Calculated properties

Formula & System & Functional & Remark & Result \\
\hline
amorphous In-Ga-Zn-O (In:Ga:Zn = 5:1:6) & O atom (bonded to 1 In and 3 Zn; to 2 In and 2 Zn without the defect; 3.14 Å from the defect) at an O vacancy holding one H (charge -1; as H on metal; the missing O was bonded to 2 In and 2 Zn; nearest metals In at 1.6 Å, In at 1.9 Å, In at 2.5 Å, Zn at 2.5 Å and Zn at 2.8 Å) & r²SCAN & such values missed their lab check; a learned potential made the glass; it may ionize in a larger cell; metals trap two of the electrons, and in HSE06 such forms are almost never as stable as charge +1; includes a lasting rearrangement of the glass & ¹⁷O NMR quadrupolar coupling parameter C_Q -1.72 MHz; quadrupole asymmetry parameter η 0.69 \\
amorphous InGaZnO4 of low density (5.24 g/cm³) & O atom (bonded to 1 In and 2 Ga; 3.42 Å from the defect) at an O vacancy holding two H (charge 0; as two H on metals; the missing O was bonded to 2 Ga and 1 Zn; nearest metals Zn at 1.7 Å, Ga at 2.0 Å, Ga at 2.7 Å, Zn at 2.8 Å and Zn at 3.5 Å) & HSE06 on r2SCAN geometries & such values missed their lab check; a learned potential made the glass; includes a lasting rearrangement of the glass & ¹⁷O NMR quadrupolar coupling parameter C_Q 5.99 MHz \\
amorphous In-Ga-Zn-O (In:Ga:Zn = 2:1:1) & O atom (bonded to 2 In, 1 Ga and 1 Zn; 2.87 Å from the defect) at an O vacancy (charge +2; the missing O was bonded to 2 In and 2 Zn; nearest metals Zn at 2.2 Å, Zn at 2.4 Å, In at 2.5 Å, In at 2.7 Å and Ga at 2.9 Å) & r²SCAN & such values missed their lab check; a learned potential made the glass; includes a lasting rearrangement of the glass & ¹⁷O NMR quadrupolar coupling parameter C_Q 2.43 MHz; quadrupole asymmetry parameter η 0.59 \\
amorphous In-Ga oxide (In:Ga = 1:1) & O atom (bonded to 3 In and 1 Ga; 3.75 Å from the defect) at an O vacancy holding one H (charge +1; as H on metal; the missing O was bonded to 3 In; nearest metals In at 2.0 Å, In at 2.2 Å, In at 2.5 Å, Ga at 3.4 Å and In at 3.4 Å) & HSE06 on r2SCAN geometries & such values missed their lab check; a learned potential made the glass & ¹⁷O NMR quadrupolar coupling parameter C_Q 1.43 MHz \\
amorphous In-Ga-Zn-O (In:Ga:Zn = 1:4:1) & O atom (bonded to 1 In and 2 Ga at 1.83 to 2.06 Å), quenched sample no. 1, free of defects & LAK on r2SCAN geometries & such values missed their lab check; a learned potential made the glass; the sign means little, as η is near 1 & ¹⁷O NMR quadrupolar coupling parameter C_Q 4.09 MHz \\
amorphous GaZnO_x (Ga/Zn = 1/2) & O atom (bonded to 1 Ga and 2 Zn; 3.60 Å from the defect) at interstitial H (charge -1; as a hydroxyl; nearest metals Zn at 2.3 Å, Zn at 2.4 Å, Ga at 2.6 Å, Ga at 2.6 Å and Ga at 2.9 Å) & LAK on r2SCAN geometries & such values missed their lab check; a learned potential made the glass; metals trap two of the electrons, and in HSE06 such forms are almost never as stable as charge +1; the sign means little, as η is near 1 & ¹⁷O NMR quadrupolar coupling parameter C_Q 4.69 MHz \\
amorphous In-Ga-Zn-O (In:Ga:Zn = 1:1:4) & O atom (bonded to 1 In, 1 Ga and 1 Zn; 2.55 Å from the defect) at an O vacancy holding two H (charge +2; as one H on metal and a hydroxyl; the missing O was bonded to 2 Ga and 1 Zn; nearest metals Ga at 1.8 Å, Zn at 1.9 Å, Ga at 2.0 Å, Ga at 3.2 Å and Ga at 3.4 Å) & r²SCAN & such values missed their lab check; a learned potential made the glass & ¹⁷O NMR quadrupolar coupling parameter C_Q -4.41 MHz; quadrupole asymmetry parameter η 0.50 \\
amorphous In-Ga-Zn-O (In:Ga:Zn = 1:3:2) & O atom (bonded to 2 Ga and 1 Zn at 1.83 to 1.89 Å), quenched sample no. 4, free of defects & r2SCAN with semicore states & such values missed their lab check; a learned potential made the glass & ¹⁷O NMR quadrupolar coupling parameter C_Q 5.23 MHz \\
amorphous In-Ga-Zn-O (In:Ga:Zn = 2:2:1) & O atom (bonded to 1 In, 1 Ga and 1 Zn at 1.81 to 2.05 Å), quenched sample no. 3, free of defects & r²SCAN & such values missed their lab check; a learned potential made the glass & ¹⁷O NMR quadrupolar coupling parameter C_Q 5.98 MHz; quadrupole asymmetry parameter η 0.17 \\
amorphous InZnO_x (In/Zn = 1/1) & O atom (bonded to 2 In and 2 Zn at 1.87 to 2.18 Å), quenched sample no. 3, free of defects & LAK on r2SCAN geometries & such values missed their lab check; a learned potential made the glass & ¹⁷O NMR quadrupolar coupling parameter C_Q 1.75 MHz \\
amorphous In-Ga-Zn-O (In:Ga:Zn = 4:2:3) & O atom (bonded to 1 In and 2 Ga; 3.40 Å from the defect) at interstitial H (charge +1; as a hydroxyl; nearest metals Zn at 2.5 Å, In at 2.6 Å, Ga at 2.6 Å, In at 3.3 Å and Ga at 3.4 Å) & HSE06 on r2SCAN geometries & such values missed their lab check; a learned potential made the glass; includes a lasting rearrangement of the glass & ¹⁷O NMR quadrupolar coupling parameter C_Q 6.27 MHz \\
amorphous In-Ga-Zn-O (In:Ga:Zn = 2:1:2) & O atom (bonded to 4 In; 3.32 Å from the defect) at interstitial H (charge +1; as a hydroxyl; nearest metals Zn at 2.5 Å, Zn at 2.5 Å, Zn at 2.5 Å, In at 2.6 Å and In at 2.7 Å) & HSE06 on r2SCAN geometries & such values missed their lab check; a learned potential made the glass; the structure isn't a minimum in HSE06 & ¹⁷O NMR quadrupolar coupling parameter C_Q -2.34 MHz \\
amorphous In-Ga-Zn-O (In:Ga:Zn = 4:1:1) & O atom (bonded to 3 In and 1 Ga at 2.03 to 2.39 Å), quenched sample no. 4, free of defects & r²SCAN & such values missed their lab check; a learned potential made the glass & ¹⁷O NMR quadrupolar coupling parameter C_Q 1.51 MHz; quadrupole asymmetry parameter η 0.77 \\
amorphous In-Ga-Zn oxide (In:Ga:Zn = 1:1:2) & O atom (neighbours Zn at 2.00 Å (which has 4 O), In at 2.17 Å (5 O), In at 2.27 Å (5 O), In at 2.28 Å (5 O); 2.82 Å from the defect) at an O vacancy (charge +2; the missing O was bonded to 1 In, 1 Ga and 2 Zn; nearest metals Zn at 1.8 Å, In at 2.3 Å, Zn at 2.5 Å, Zn at 3.0 Å and Ga at 3.1 Å) & HSE06 on r2SCAN geometries & such values missed their lab check; a learned potential made the glass; includes a lasting rearrangement of the glass & ¹⁷O NMR quadrupolar coupling parameter C_Q -3.04 MHz; quadrupole asymmetry parameter η 0.74 \\
amorphous In-Ga-Zn oxide (In:Ga:Zn = 2:1:3) & O atom (bonded to 2 In and 2 Zn at 1.98 to 2.21 Å), defect-free, quenched sample 1 & r2SCAN with semicore states & such values missed their lab check; a learned potential made the glass & ¹⁷O NMR quadrupolar coupling parameter C_Q 2.15 MHz \\
amorphous InZnO_x (In/Zn = 1/5) & O atom (bonded to 3 In and 1 Zn; to 3 In and 2 Zn without the defect; 2.49 Å from the defect) at interstitial H (charge -1; as H on metal; nearest metals Zn at 1.7 Å, Zn at 1.9 Å, In at 2.5 Å, Zn at 2.6 Å and Zn at 2.7 Å) & HSE06 on r2SCAN geometries & such values missed their lab check; a learned potential made the glass; usually not the lowest form at this charge & ¹⁷O NMR quadrupolar coupling parameter C_Q -1.95 MHz \\
amorphous GaZnO_x (Ga/Zn = 1/5) & O atom (neighbours Ga at 1.84 Å (which has 4 O), Zn at 1.87 Å (3 O), Zn at 1.94 Å (4 O); 2.41 Å from the defect) at an O vacancy (charge +2; the missing O was bonded to 1 Ga and 3 Zn; nearest metals Zn at 2.1 Å, Zn at 2.2 Å, Zn at 2.3 Å, Ga at 2.4 Å and Zn at 3.5 Å) & HSE06 on r2SCAN geometries & such values missed their lab check; a learned potential made the glass; includes a lasting rearrangement of the glass & ¹⁷O NMR quadrupolar coupling parameter C_Q 5.15 MHz; quadrupole asymmetry parameter η 0.28 \\
amorphous GaZnO_x (Ga/Zn = 1/1) & O atom (bonded to 2 Ga and 1 Zn; 2.32 Å from the defect) at an O vacancy (charge +2; the missing O was bonded to 2 Ga and 1 Zn; nearest metals Ga at 1.9 Å, Ga at 2.0 Å, Zn at 2.2 Å, Zn at 3.1 Å and Ga at 3.2 Å) & r²SCAN & such values missed their lab check; a learned potential made the glass; the sign means little, as η is near 1 & ¹⁷O NMR quadrupolar coupling parameter C_Q 5.20 MHz; quadrupole asymmetry parameter η 0.96 \\
amorphous In-Ga-Zn-O (In:Ga:Zn = 5:1:3) & O atom (bonded to 2 In and 1 Ga; 3.92 Å from the defect) at interstitial H (charge +1; as a hydroxyl; nearest metals Zn at 2.2 Å, Ga at 2.4 Å, In at 2.5 Å, In at 2.8 Å and In at 2.9 Å) & HSE06 on r2SCAN geometries & such values missed their lab check; a learned potential made the glass; the sign means little, as η is near 1 & ¹⁷O NMR quadrupolar coupling parameter C_Q 3.85 MHz \\
amorphous In-Ga-Zn oxide (In:Ga:Zn = 2:3:1) & O atom (bonded to 1 In and 2 Ga; 3.84 Å from the defect) at interstitial H (charge +1; as a hydroxyl; nearest metals Ga at 2.4 Å, In at 2.4 Å, Zn at 2.5 Å, Ga at 2.6 Å and Ga at 2.9 Å) & r²SCAN & such values missed their lab check; a learned potential made the glass & ¹⁷O NMR quadrupolar coupling parameter C_Q 4.18 MHz; quadrupole asymmetry parameter η 0.66 \\
amorphous In-Ga-Zn-O (In:Ga:Zn = 10:1:1) & O atom (bonded to 2 In, 1 Ga and 1 Zn; 2.92 Å from the defect) at an O vacancy holding one H (charge -1; as H on metal; the missing O was bonded to 3 In; nearest metals Ga at 1.6 Å, In at 2.1 Å, In at 2.1 Å, In at 2.2 Å and In at 3.9 Å) & HSE06 on r2SCAN geometries & such values missed their lab check; a learned potential made the glass; it may ionize in a larger cell; metals trap two of the electrons, and in HSE06 such forms are almost never as stable as charge +1 & ¹⁷O NMR quadrupolar coupling parameter C_Q 2.70 MHz \\
amorphous In-Ga-Zn-O (In:Ga:Zn = 3:1:2) & O atom (bonded to 1 In and 2 Zn; 3.12 Å from the defect) at an O vacancy holding one H (charge -1; as H on metal; the missing O was bonded to 1 In, 1 Ga and 2 Zn; nearest metals Zn at 1.9 Å, Ga at 1.9 Å, Zn at 2.4 Å, In at 3.2 Å and Ga at 3.4 Å) & HSE06 on r2SCAN geometries & such values missed their lab check; a learned potential made the glass; it may ionize in a larger cell; metals trap two of the electrons, and in HSE06 such forms are almost never as stable as charge +1 & ¹⁷O NMR quadrupolar coupling parameter C_Q 4.97 MHz \\
amorphous InZnO_x (In/Zn = 1/2) & O atom (bonded to 4 In; 2.55 Å from the defect) at an O vacancy holding one H (charge +1; as H on metal; the missing O was bonded to 1 In and 2 Zn; nearest metals Zn at 1.9 Å, In at 2.0 Å, Zn at 2.0 Å, In at 3.2 Å and Zn at 3.3 Å) & LAK on r2SCAN geometries & such values missed their lab check; a learned potential made the glass & ¹⁷O NMR quadrupolar coupling parameter C_Q 3.44 MHz \\
amorphous In2O3 & O atom (bonded to 4 In; 2.87 Å from the defect) at interstitial H (charge -1; as H on metal; nearest metals In at 1.8 Å, In at 2.0 Å, In at 3.1 Å, In at 3.4 Å and In at 3.4 Å) & LAK on r2SCAN geometries & such values missed their lab check; a learned potential made the glass; usually not the lowest form at this charge; includes a lasting rearrangement of the glass & ¹⁷O NMR quadrupolar coupling parameter C_Q 2.66 MHz \\
amorphous GaZnO_x (Ga/Zn = 2/1) & O atom (bonded to 1 Ga and 2 Zn; 3.07 Å from the defect) at an O vacancy holding one H (charge +1; as H on metal; the missing O was bonded to 2 Ga and 1 Zn; nearest metals Ga at 1.8 Å, Zn at 2.0 Å, Ga at 2.5 Å, Zn at 3.1 Å and Ga at 3.3 Å) & r²SCAN & such values missed their lab check; a learned potential made the glass & ¹⁷O NMR quadrupolar coupling parameter C_Q 5.15 MHz; quadrupole asymmetry parameter η 0.32 \\
amorphous In-Zn oxide (In:Zn = 2:1) & O atom (bonded to 3 In and 1 Zn; 3.39 Å from the defect) at interstitial H (charge +1; as a hydroxyl; nearest metals Zn at 2.7 Å, In at 2.7 Å, In at 2.9 Å, Zn at 3.0 Å and In at 3.2 Å) & LAK on r2SCAN geometries & such values missed their lab check; a learned potential made the glass & ¹⁷O NMR quadrupolar coupling parameter C_Q -1.36 MHz \\
amorphous In-Ga-Zn-O (In:Ga:Zn = 1:2:1) & O atom (bonded to 1 In, 1 Ga and 1 Zn at 1.83 to 2.05 Å), quenched sample no. 2, free of defects & r2SCAN with semicore states & such values missed their lab check; a learned potential made the glass & ¹⁷O NMR quadrupolar coupling parameter C_Q 4.28 MHz \\
amorphous InZnO_x (In/Zn = 1/3) & O atom (bonded to 1 In and 3 Zn at 1.95 to 2.14 Å), quenched sample no. 2, free of defects & r2SCAN with semicore states & such values missed their lab check; a learned potential made the glass; the sign means little, as η is near 1 & ¹⁷O NMR quadrupolar coupling parameter C_Q -2.00 MHz \\
amorphous InZnO_x (In/Zn = 5/1) & O atom (bonded to 3 In and 1 Zn at 2.05 to 2.19 Å), quenched sample no. 2, free of defects & HSE06 on r2SCAN geometries & such values missed their lab check; a learned potential made the glass & ¹⁷O NMR quadrupolar coupling parameter C_Q -1.61 MHz \\